{"compound": "gaseous ReH2⁺", "system": "quintet, cation of: rhenium dihydride", "method": "ωB97X-D3(BJ)", "zero-point energy [eV]": 0.296}
{"compound": "gaseous GeCl2(OtBu)", "system": "name: (tert-butoxo)dichlorogermanium", "method": "ωB97X-D3(BJ)", "zero-point energy [eV]": 3.522}